Computed values

α-cristobalite SiO2(101) with 4.9 single silanols per nm², C atom (bonded to 3 H and C; one of 6 alike) of intact adsorbed Al(OiPr)3, coverage 0.61 per nm²
functional: HSE06 ΔSCF on r²SCAN+rVV10 geometries
remark: not checked against measurements
core-level C 1s binding-energy shift (relative to C bonded to 3 H and C in gaseous Al(OiPr)3): -0.50 eV

bare amorphous InGaZnO4, C atom (bonded to H, 2 C and Ru; one of 8 alike) of intact adsorbed Ru(EtCp)2, coverage 0.86 per nm²
functional: r²SCAN ΔSCF on r²SCAN+rVV10 geometries
remark: not checked against measurements; one small patch, and a learned potential made the glass; a bond of the surface opens
core-level C 1s binding-energy shift (relative to C bonded to H, 2 C and Ru in gaseous Ru(EtCp)2, 1.43, 1.43 and 2.18 Å from its heavy neighbours): 1.31 eV
initial-state part of the C 1s shift (relative to C bonded to H, 2 C and Ru in gaseous Ru(EtCp)2, 1.43, 1.43 and 2.18 Å from its heavy neighbours): 2.23 eV
final-state (screening) part of the C 1s shift (relative to C bonded to H, 2 C and Ru in gaseous Ru(EtCp)2, 1.43, 1.43 and 2.18 Å from its heavy neighbours): -0.92 eV

bare Ir(111), C atom (bonded to H, N and C, and to Ir of the surface; one of 2 alike) of intact adsorbed pyridine, coverage 0.98 per nm²
functional: RPBE ΔSCF on r²SCAN+rVV10 geometries
remark: not checked against measurements
core-level C 1s binding-energy shift (relative to C bonded to H, N and C in gaseous pyridine, after adding the adsorbate-free surface's work function): -1.00 eV

clean β-Si₃N₄(0001) slab, C atom (bonded to 3 H and Al) of intact adsorbed AlMe3, coverage 0.67 per nm²
functional: r²SCAN ΔSCF on r²SCAN+rVV10 geometries
remark: not checked against measurements; the surface is metastable, as it has a lower form; at best metastable, as a reacted form is lower
chemical shift of the carbon 1s binding energy relative to carbon bound to 3 H and Al in vapour-phase trimethylaluminium: 0.88 eV
C 1s core-electron binding-energy shift excluding final-state relaxation, relative to C coordinated by 3 H and Al in gas-phase AlMe₃: 1.89 eV
final-state (screening) part of the C 1s shift (relative to C bonded to 3 H and Al in gaseous AlMe3): -1.01 eV

(111)-oriented CoSi₂ with a bare surface ending in the atomic planes Si, Co, Si, C atom (bonded to 3 H and C; one of 4 alike) of intact adsorbed Si(OEt)4, coverage 0.91 per nm²
functional: r²SCAN ΔSCF on r²SCAN+rVV10 geometries
remark: not checked against measurements; the hole is probably overscreened in this small cell
core-level C 1s binding-energy shift (relative to C bonded to 3 H and C in gaseous Si(OEt)4, after adding the adsorbate-free surface's work function): -0.01 eV
final-state (screening) part of the C 1s shift (relative to C bonded to 3 H and C in gaseous Si(OEt)4, after adding the adsorbate-free surface's work function): -1.85 eV

4H-carborundum [P6₃mc, hexagonal], hydrogen–oxygen complex (Hᵢ–Oᵢ), 4H polytype, charge +1, on the C site with 4 Si at 1.88 to 1.90 Å, atom: C with 1 H at 1.09 Å, 1 O at 1.42 Å and 2 Si at 1.83 to 1.84 Å, 1.1 Å from the defect
functional: r²SCAN ΔSCF
remark: such values missed their lab check; it made C-H's shift too negative
C 1s core-level shift relative to the same site in the perfect crystal: 2.41 eV
C 1s core-level binding energy shift relative to the average over C sites in the perfect crystal: 2.39 eV

bare cubic TaN(100), distorted, C atom (in C3H9Si; bonded to 3 H and Si; one of 3 alike) of reacted SiMe3(NMe2) (split into C3H9Si (on N) and C2H6N (on Ta)), coverage 0.65 per nm²
functional: PBEsol ΔSCF on r²SCAN+rVV10 geometries
remark: not checked against measurements; the thin slab distorts; the surface is metastable, as it has a lower form; the slab is probably too thin, so it may be 0.4 eV off; other products may be lower
C 1s binding energy plus the adsorbate-free surface's work function, minus the 1s binding energy of C bonded to 3 H and one Si in gas-phase Me3SiNMe2: -1.31 eV

amorphous Al₂O₃ with 7.2 OH groups/nm², C atom (bonded to 2 C and N) of intact adsorbed aniline, coverage 0.90 per nm²
functional: PBEsol ΔSCF on r²SCAN+rVV10 geometries
remark: not checked against measurements; one small patch, and a learned potential made the glass; the surface is metastable, as it has a lower form
C 1s core-level shift (CLS) referenced to C bonded to N and 2 C atoms in gas-phase PhNH2: 0.12 eV

bare Pnma-NiSi(010) (shortest cell edge along b), C atom (bonded to H and 2 C; one of 4 alike) of intact adsorbed benzotriazole, coverage 0.89 per nm²
functional: PBEsol ΔSCF on r²SCAN+rVV10 geometries
remark: not checked against measurements; the thin slab distorts; the surface is metastable, as it has a lower form
core-level C 1s binding-energy shift (relative to C bonded to H and 2 C in gaseous benzotriazole, 1.38 and 1.41 Å from its heavy neighbours, after adding the adsorbate-free surface's work function): -1.29 eV

pristine ruthenium (0001) substrate, C atom (in C5H5Co; bonded to H, 2 C and Co; one of 5 alike) of the adsorbed product of the step Co(C5H5)(CO)* → Co(C5H5)* + CO* (earlier: CoCp(CO)2 dissociates at its bond to CO), coverage 0.99 per nm²
functional: RPBE ΔSCF on r²SCAN+rVV10 geometries
remark: not checked against measurements; not fully relaxed in its magnetic state; may be in another magnetic state; the product may have lower forms
core-level C 1s binding-energy shift (relative to C bonded to H, 2 C and Co in gaseous CoCp(CO)2, after adding the adsorbate-free surface's work function): -1.72 eV

amorphous HfO₂ with 6.7 OH groups/nm², C atom (in C3H7Cl2Si; bonded to 2 H and 2 C) of reacted Si(nPr)Cl3 (split into C3H7Cl2Si (on O) and Cl (on Hf)), coverage 0.84 per nm²
functional: r²SCAN ΔSCF on r²SCAN+rVV10 geometries
remark: not checked against measurements; one small patch, and a learned potential made the glass; other products may be lower
core-level C 1s binding-energy shift (relative to C bonded to 2 H and 2 C in gaseous Si(nPr)Cl3): -1.46 eV
initial-state part of the C 1s shift (relative to C bonded to 2 H and 2 C in gaseous Si(nPr)Cl3): -0.76 eV
final-state (screening) part of the C 1s shift (relative to C bonded to 2 H and 2 C in gaseous Si(nPr)Cl3): -0.70 eV

Mo(110), with half a layer of O in threefold hollows (2×1), C atom (bonded to 3 H and C; 2.5 Å above the adsorbate-free surface's top heavy atom; one of 2 alike) of intact adsorbed AlEt3, coverage 0.89 per nm²
functional: PBEsol ΔSCF on r²SCAN+rVV10 geometries
remark: not checked against measurements; at best metastable, as a reacted form is lower
core-level C 1s binding-energy shift (relative to C bonded to 3 H and C in gaseous AlEt3, after adding the adsorbate-free surface's work function): -0.98 eV

Si0.5Ge0.5(100), with OH on each dimer's Si and H on its Ge, on alternate sides of the row, C atom (in C3H9Si; bonded to 3 H and Si; one of 3 alike) of the adsorbed product of the step O-H* + SiMe3(NMe2) → O-SiMe3* + HNMe2, coverage 0.82 per nm²
functional: r²SCAN ΔSCF on r²SCAN+rVV10 geometries
remark: not checked against measurements; one random arrangement of the alloy; the product may have lower forms
ΔBE(C 1s) vs. C bonded to 3 H and 1 Si in Me3SiNMe2(g): -1.00 eV
initial-state contribution to the C 1s core-level shift relative to C bonded to 3 H and Si in gas-phase SiMe3(NMe2): 0.52 eV
final-state contribution to the C 1s core-level shift relative to C bonded to 3 H and Si in gas-phase SiMe3(NMe2): -1.52 eV

Si(100)-(2×1) with every dimer capped by one OH and one H, the OH groups aligned on one side of the row, C atom (bonded to 3 H and Al; one of 2 alike) of intact adsorbed AlMe2Cl, coverage 0.85 per nm²
functional: HSE06 ΔSCF on r²SCAN+rVV10 geometries
remark: not checked against measurements
C 1s BE shift from the vapor-phase Me2AlCl value for C with bonds to 3 H and Al: -2.04 eV

pristine rhodium (111) substrate, C atom (in C2CoNO3; bonded to O and Co, and to Rh of the surface; one of 2 alike) of reacted Co(CO)3(NO) (split into C2CoNO3 (on Rh) and CO (on Rh)), coverage 1.01 per nm²
functional: PBEsol ΔSCF on r²SCAN+rVV10 geometries
remark: not checked against measurements; other products may be lower
C 1s BE shift (adsorbate-free surface WF added, ref. C bound to O and Co in Co(CO)₃(NO) gas): -2.90 eV

bare NiAl (110) substrate, C atom (bonded to H, N and C; one of 2 alike) of intact adsorbed pyridine, coverage 1.08 per nm²
functional: PBEsol ΔSCF on r²SCAN+rVV10 geometries
remark: not checked against measurements
core-level C 1s binding-energy shift (relative to C bonded to H, N and C in gaseous pyridine, after adding the adsorbate-free surface's work function): -1.29 eV